{"formula": "rhombohedral CdMnTi2O6", "sg": "R3", "case": "+1.5% (0001) biaxial strain", "xc": "PBE", "strain along the (0001) plane normal [%]": -1.315}